First-principles data

A Si atom (bonded to 3 O at 1.61 to 1.67 Å and 1 Si at 2.41 Å; 1.5 Å from the defect's centre; 4.2 Å into the amorphous SiO2 from the electrode's outer plane) at an O vacancy (4.1 Å into the amorphous SiO2 from the electrode's outer plane) in a stack of amorphous HfO2 and amorphous SiO2 between TiN(001) electrodes with 1.7 more O per nm² was studied in DFT (r2SCAN) (remark: one small model of the interface; the stack has a lower, rebuilt form), where its silicon net charge from Bader partitioning of the ground-state density equals 2.54 e and its number of electrons gained by the core-ionized atom in bands within ~1 eV of E_F equals 0.06.
IrCl3 adsorbed on Si-terminated IrSi(011) (axes b < a < c) precovered with 3.8 N(CH3)2 per nm² (1.57 nm² cell) was studied in RPBE//rev-vdW-DF2 (remark: the same calculation in rev-vdW-DF2 missed its lab check on clean surfaces; the layer rearranges into a higher form than its reference, and a lower one may exist; an adsorbed state may be short-lived; it may split as it lands; a bond is so stretched that an adsorbate may be little more than its pieces), where its adsorption energy penalty vs. the clean surface (positive = weaker binding) equals 1.31 eV.
the conversion of HF + SiF3(Si(GeH3)2(SiH3)) to SiF4 + SiH(GeH3)2(SiH3) in water (1 M undissociated species in pure water, implicit solvent only) was studied in ωB97M-V/C-PCM//B3LYP-D4 (remark: checked against only a few measurements), where its ΔG at 25 °C equals -121.8 kJ mol⁻¹.
Within harmonic transition-state theory on RPBE//rev-vdW-DF2, the surface dissociation step CH3CHCHC* + * → CH3CCHC* + H* on Co/Si-terminated CoSi2(110) is found to have a log10(k_1/s⁻¹), forward step, T = 200 °C of 6.1, a log10(k_1/s⁻¹), forward step, T = 300 °C of 7.3, a log10(k_1/s⁻¹), forward step, T = 400 °C of 8.1 and a log10 of the site-normalized backward rate constant in s⁻¹ at unit coverages, 300 °C of 9.1.
The band of the bend of CH bonded to two C and Ru (mixed with the C-C stretch of CH bonded to two C and Ru; the 2nd highest in wavenumber of 4 such; 2 modes per cell) at the reacting site before the step O-H* + O-Ru(C5H5)* → (O)2Ru* + CpH (earlier: RuCp2 binds at O-H and loses Cp as CpH) on a-SiO2 with 4.1 surface OH sites per nm² (slab model with a cell area of 1.5 nm²) was studied in rev-vdW-DF2 (remark: such values missed their lab check in r2SCAN+rVV10; one small patch, and a learned potential made the glass), where its intensity-weighted centroid of the harmonic frequencies equals 1031 cm^-1.
the dissociation of adsorbed SiH4 into adsorbed SiH3 and H on the Si-terminated C54-TiSi2(111) surface precovered with 3.7 N(CH3)2/nm² (periodic surface cell of 1.36 square nanometres) was studied in harmonic transition-state theory on rev-vdW-DF2 (remark: this method missed its lab check on clean surfaces' barriers; the barrier may be far too high, as the top wasn't joined to the reactant; any barrier to entering the layer is left out; no saddle, as the path falls straight to the products), where its log10 of the reactive uptake coefficient at 300 °C, excluding site blocking by the layer equals -5.6.
Within DFT (r2SCAN), cleavage through a sheet of Ta on Ir sites in the (111) plane of Ir (space group Fm-3m) (3.91 Ta per nm² or 1 per 4 primitive cells of the plane, neutral cell, cut between atomic planes 2.22 Å apart) is found to have a traction at a rigid opening displacement of 0.25 Å of 37.3 GPa, a traction at a rigid opening displacement of 0.45 Å of 43.5 GPa, a traction at a rigid opening displacement of 0.65 Å of 40.4 GPa, a traction at a rigid opening displacement of 0.9 Å of 32.3 GPa, a traction at a rigid opening displacement of 1.4 Å of 16.7 GPa and a traction at a rigid opening displacement of 2.2 Å of 4.70 GPa.
A free-standing 1.65 nm thick (101) film of Pt2Si (space group I4/mmm) (15 atomic layers, both faces Pt-terminated and cut 0.82 Å above the next Si layer) was studied in RPBE on rescaled r2SCAN geometries, where its g(E_F), electronic density of states per atom at the Fermi level equals 0.297 states/(eV atom).
An O atom (in CH3O3S; bonded to S; accepting an H bond from O; one of 2 alike) of reacted MeSO3H (split into CH3O3S (on Al) and H (on O)) on amorphous Al2O3 surface with OH at an areal density of 7.2 nm⁻² (surface concentration Γ = 0.90 nm⁻²) was studied in r2SCAN ΔSCF on r2SCAN+rVV10 geometries (remark: not checked against measurements; one small patch, and a learned potential made the glass; the surface is metastable, as it has a lower form; other products may be lower), where its initial-state part of the O 1s shift (relative to O bonded to S in gaseous MeSO3H) equals 0.03 eV.
One NH3 molecule in x = 1.5 composition of a-SiOₓ modeled by Si44O66 (site of lowest insertion energy in one supercell, nearest atom of the unperturbed glass 2.2 Å from its center, tightest contact N–Si 1.96 Å) was studied in PBE0-D3(BJ) on r2SCAN+rVV10 geometries (remark: not checked against measurements; the glass is a bond-switching model), where its solution energy (relative to the free gas, negative if bound) equals -0.72 eV.
Within optB88-vdW//rev-vdW-DF2, the reaction TaH3(cyclo[CCHCHCHCH])(Cp)* → TaH3(Cp)* + cyclo[CCHCHCHCH]* on N-terminated ε-TaN(10-11) (remark: this method puts whole depositions too far uphill; an adsorbate's ring lies on the surface, and has nearly left its metal) is found to have a ΔE_rxn (species adsorbed separately) of -0.33 eV.
Within HSE06 on r2SCAN geometries, an O atom (bonded to 2 Ga and 1 Zn; 3.20 Å from the defect) at an O vacancy holding two H (charge +2; as one H on metal and a hydroxyl; the missing O was bonded to 4 Zn; nearest metals Zn at 1.9 Å, Zn at 2.0 Å, Zn at 2.4 Å, Zn at 2.7 Å and Zn at 3.5 Å) in amorphous oxide of Ga and Zn in the atomic ratio 1:5 (remark: such values missed their lab check; a learned potential made the glass) is found to have a ¹⁷O C_Q of 4.61 MHz.
the second transition state in the aqueous cleavage of the Si-H bond of Si(SiH3)3-H (a cluster model of silicon) by HF2⁻ (6 further explicit waters, etchant at 1 mol/L, associative path; at this point: Si-H breaks and 2 H transfers) was studied in ωB97M-V/SMD//B3LYP-D4, where its Wiberg bond order (WBO) of the silicon–hydrogen bond to the leaving group equals 0.34, its intrinsic atomic orbital (IAO) charge on the Si center equals 0.40 e and its IAO partial charge of the leaving hydrogen atom equals -0.28 e.
Within optB88-vdW on rev-vdW-DF2 geometries, an ordered monolayer of the phosphonic acid C12H24F3O3P (R-PO(OH)2 → RPO3H* + H*, R = 12,12,12-trifluorododecyl, H* on a surface anion) on bare rutile TiO2(110) (remark: not checked against measurements; sensitive to the slab's thickness; a small difference, which magnifies errors; at one density or more, protons moved, so the layer isn't quite the equation's product) is found to have a differential reaction energy per molecule from 2.61 to 3.49 molecules/nm² (negative = favorable) of -3.2 eV.
An ordered monolayer of the amine C18H39N (R-NH2 → RNH2*, R = octadecyl) on bare Al(111) substrate (surface density 4.15 molecules per nm², 2 in each cell) was studied in r2SCAN+rVV10 on rev-vdW-DF2 geometries (remark: not checked against measurements), where its bare-substrate work function equals 4.15 eV.
The (N_O + Sc_Hf) complex in ordered Hf0.5Zr0.5O2 (space group Pc) (polar orthorhombic phase, Hf and Zr in alternate (001) planes, charge +2, on the O site with 2 Hf at 2.04 to 2.13 Å and 1 Zr at 2.17 Å, atom: N with 2 O at 1.47 Å, 1 Sc at 2.09 Å and 1 Hf at 2.26 Å, part of the defect) was studied in r2SCAN ΔSCF (remark: such values missed their lab check), where its N 1s XPS chemical shift vs. N on the O site (q = -1) equals 5.74 eV, its initial-state component of the N 1s XPS chemical shift, referenced to nitrogen substituting for oxygen in the -1 charge state equals 5.12 eV and its final-state relaxation contribution to the N 1s BE shift (reference: N on the O sublattice at charge -1) equals 0.62 eV.
Within r2SCAN+rVV10//rev-vdW-DF2, the surface dissociation step H2O* + * → OH* + H* on Si/Ti-terminated Ti5Si3(0001) (remark: the same calculation in rev-vdW-DF2 missed its lab check; run without spin, with rev-vdW-DF2's change with spin added; the program warned about an electronic state) is found to have an activation barrier relative to the adsorbed reactant of 0.29 eV and a saddle-point energy with respect to the gaseous reactant of -0.74 eV.
Within HSE06-D3(BJ)//r2SCAN+rVV10 with a ωB97M-V cluster correction, the etch step H2O2(g) → H2O (near the surface, with no covalent bond to it) + O (on the site's own Si and its neighbour Si), with the surface's Si-Si (the named bond) parted (the first reaction of H2O2 near the Si-Si chain bond of (*Si)(*SiH)2SiH) on Si(110):H (1 H per top Si) (lateral cell size: 1.25 nm²) (remark: not checked against measurements) is found to have an adsorption energy E_ads before reaction (negative = exothermic) of -0.18 eV and a ΔE_rxn from isolated reactants to product of -4.96 eV.
the aqueous conversion of [Mn(C2H5O7P2)(H2O)4]⁻ (octahedral, sextet, ligand bound by 2 phosphoryl O, protonated at alcohol O and phosphoryl O) to [Mn(C2H5O7P2)(H2O)3]⁻ (octahedral, sextet, ligand bound by 3 phosphoryl O, protonated at alcohol O and phosphoryl O) (balanced by liquid water; ligand, in any protonation state: 1-hydroxyethane-1,1-diphosphonate) was studied in ωB97M-V/SMD//B3LYP-D4 with no outer waters (remark: not checked against measurements), where its standard Gibbs energy change (ΔG°, 25 °C) equals -1.0 kJ mol⁻¹.
Within PBEsol ΔSCF on r2SCAN+rVV10 geometries, a surface Ta atom (bonded to 6 O; 3.8 Å below the adsorbate-free surface's top heavy atom) beside the adsorbed product of the step O-H* + O-Ta(NtBu)(NEt2)2* → (O)2Ta(NtBu)(NEt2)* + HNEt2 (earlier: Ta(NtBu)(NEt2)3 binds at O-H and loses NEt2 as HNEt2) on amorphous Ta2O5 surface with OH at an areal density of 4.7 nm⁻² (surface concentration Γ = 0.79 nm⁻²) (remark: its lab check passed, but had no case like this; one small patch, and a learned potential made the glass; the surface is metastable, as it has a lower form; its calibration, in a metal, may not carry over; the product may have lower forms; less sure for a transition metal in a compound) is found to have a Ta 4f7/2 core ionization energy (relative to the vacuum level of the surface with no adsorbate, calibrated using one experimental peak) of 30.41 eV.
the V_O + 2H defect close to the orthorhombic Hf0.5Zr0.5O2(100)/amorphous SiO2 interface (offset 1.8 Å from interface no. 1 toward the interior of the orthorhombic Hf0.5Zr0.5O2) was studied in hybrid DFT (HSE06) (remark: one site in one model; a metastable level; a nearby site is lower; a lower state of another sort isn't counted; this method missed its lab check), where its thermodynamic transition level (+2/+1) with respect to the valence band maximum of orthorhombic Hf0.5Zr0.5O2 equals 4.62 eV.
A Ga atom (bonded to 4 O; 3.59 Å from the defect) at an O vacancy holding one H (charge +1; as H on metal; the missing O was bonded to 3 In and 1 Ga; nearest metals Ga at 1.8 Å, In at 2.2 Å, In at 2.3 Å, In at 2.8 Å and Ga at 3.4 Å) in amorphous In-Ga oxide (In:Ga = 3:1) was studied in HSE06 on r2SCAN geometries (remark: such values missed their lab check; a learned potential made the glass), where its ⁷¹Ga quadrupolar coupling constant C_Q equals -9.1 MHz.
Within hybrid DFT (HSE06), In on Sn's site next to In on Sn's site in rutile SnO2 (space group P42/mnm) (charge 0, spin 1, about Cs symmetry, nucleus: O with 1 Sn at 2.13 Å and 2 In at 2.23 to 2.25 Å, with the most spin) is found to have a ¹⁷O principal hyperfine coupling constant (smallest in magnitude) of 41.4 MHz, a ¹⁷O HFC principal value A_ii (second largest in magnitude) of 42.3 MHz, a ¹⁷O A-tensor eigenvalue of largest magnitude of -158 MHz and a core-polarization contribution to the ¹⁷O isotropic hyperfine coupling constant of 57.2 MHz.
Within HSE06 on r2SCAN geometries, an O atom (bonded to 1 In, 2 Ga and 1 Zn; 3.82 Å from the defect) at interstitial H (charge -1; as a hydroxyl; nearest metals Ga at 2.3 Å, Ga at 2.3 Å, Zn at 2.8 Å, Zn at 3.0 Å and In at 3.0 Å) in amorphous In-Ga-Zn oxide (In:Ga:Zn = 1:2:1) (remark: such values missed their lab check; a learned potential made the glass; metals trap two of the electrons, and in HSE06 such forms are almost never as stable as charge +1; includes a lasting rearrangement of the glass) is found to have a ¹⁷O C_Q of -3.84 MHz.